DFT results

Compound, Case, Theory, Remark, Result
SiO2 on the polar faces of GaN, "Ga dangling bond (backed by three N) (charge 0; spin moment 1 μB; 0.6 Å into the GaN from the interface at the Ga face (0001) of GaN; nearest its centre are Ga at 0.0 Å, N at 2.0 Å and N at 2.0 Å) in a stack", PBEsol on HSE06 geometries, atoms' shifts narrowly missed their lab check; one small model of the interface, "defect-induced Ga 2p core-level binding energy shift (initial-state approximation, mean of 2 atoms at 3.3 Å from the defect centre) 0.00 eV; defect-induced N 1s BE shift in the initial-state approximation (one atom, 3.3 Å from the defect center) 0.02 eV; defect-induced O 1s BE shift in the initial-state approximation (one atom, 3.6 Å from the defect center) 0.11 eV"
all-amorphous Al2O3-on-InGa3Zn2O8 stack, "interstitial H (charge +1; 0.7 Å into the amorphous InGa3Zn2O8 from the interface; nearest its centre are H at 0.0 Å, O at 1.0 Å and O at 2.0 Å) in a stack", PBEsol on HSE06 geometries, atoms' shifts narrowly missed their lab check; one small model of the interface; includes a wider rearrangement of the stack, "defect-induced Ga 2p BE shift in the initial-state approximation (one atom, 3.3 Å from the defect center) 0.40 eV; defect-induced O 1s BE shift in the initial-state approximation (one atom, 3.4 Å from the defect center) 0.26 eV; defect-induced Al 2p BE shift in the initial-state approximation (one atom, 3.4 Å from the defect center) 0.22 eV; defect-induced O 1s BE shift in the initial-state approximation (one atom, 3.5 Å from the defect center) 0.40 eV"
Si3N4 on the polar faces of GaN, "Ga dangling bond (backed by three N) (charge +1; 1.1 Å into the GaN from the interface at the Ga face (0001) of GaN; nearest its centre are Ga at 0.0 Å, N at 1.9 Å and N at 1.9 Å) in a stack", PBEsol on HSE06 geometries, atoms' shifts narrowly missed their lab check; one small model of the interface, "defect-induced Ga 2p BE shift in the initial-state approximation (one atom, 0.0 Å from the defect center) 1.22 eV; initial-state N 1s BE shift due to the defect for the atom with the 3rd highest of 3 distinct values 1.9 Å from its center 0.62 eV; defect-induced ΔEB(N 1s) (initial state, one atom 1.9 Å from the defect center, 2nd highest of 3 distinct values there) 0.72 eV; initial-state N 1s BE shift due to the defect for the atom with the highest of 3 distinct values 1.9 Å from its center 0.81 eV; defect-induced N 1s BE shift in the initial-state approximation (one atom, 2.8 Å from the defect center) 0.55 eV; defect-induced initial-state Ga 2p binding-energy shift averaged over 2 atoms 2.9 Å from the defect center (lower-valued of 2 site types at that distance) 0.48 eV"
all-amorphous HfO2-on-InGaZnO4 stack, "O vacancy (charge +2; 5.2 Å into the amorphous InGaZnO4 from the interface; nearest its centre are In at 2.1 Å, O at 2.2 Å and O at 2.4 Å) in a stack", PBEsol on HSE06 geometries, atoms' shifts narrowly missed their lab check; one small model of the interface; includes a wider rearrangement of the stack; atoms move off their sites, "defect-induced Ga 2p BE shift in the initial-state approximation (one atom, 3.5 Å from the defect center) -0.16 eV; defect-induced In 3d BE shift in the initial-state approximation (one atom, 3.5 Å from the defect center) 0.08 eV; initial-state ΔBE(O 1s) due to the defect (single atom, lower ΔBE of 2 site types 3.6 Å from defect center) -0.37 eV; defect-induced initial-state O 1s binding-energy shift for one atom 3.6 Å from the defect center (higher-valued of 2 site types at that distance) 0.29 eV; defect-induced O 1s BE shift in the initial-state approximation (one atom, 3.7 Å from the defect center) -0.22 eV"
Si3N4 on polar-face Al0.25Ga0.75N, "Si dangling bond (backed by three N) (charge +1; 0.6 Å into the amorphous Si3N4 from the interface at the N face (000-1) of Al0.25Ga0.75N; nearest its centre are Si at 0.0 Å, N at 1.7 Å and N at 1.8 Å) in a stack", PBEsol on HSE06 geometries, atoms' shifts narrowly missed their lab check; one small model of the interface, "defect-induced Ga 2p BE shift in the initial-state approximation (one atom, 3.2 Å from the defect center) 0.77 eV; initial-state ΔBE(N 1s) due to the defect (single atom, lower ΔBE of 2 site types 3.2 Å from defect center) 0.35 eV; defect-induced initial-state N 1s binding-energy shift for one atom 3.2 Å from the defect center (higher-valued of 2 site types at that distance) 0.43 eV; defect-induced N 1s BE shift in the initial-state approximation (one atom, 3.4 Å from the defect center) 0.24 eV"